formula, system, method, result
solid Al(C5H6ClO2)3 (C5H6ClO2 has SMILES CC(=O)C(Cl)=C(C)[O-]), "molecular crystal, space group C2/c, 2 formula units per primitive cell", rev-vdW-DF2, average aluminum–oxygen bond length 1.892 angstrom; intermolecular d_min(H···H) 2.14 angstrom; minimum intermolecular C–H distance 2.76 angstrom; intermolecular d_min(C···C) 3.42 angstrom
solid Al(C7H9O2)3 (C7H9O2 has SMILES CC(=O)C1=C([O-])CCC1), "molecular crystal, space group P21/c, 4 formula units per primitive cell", rev-vdW-DF2, average aluminum–oxygen bond length 1.905 angstrom; minimum intermolecular C–H distance 2.50 angstrom; minimum intermolecular O–H distance 2.31 angstrom; intermolecular d_min(H···H) 2.13 angstrom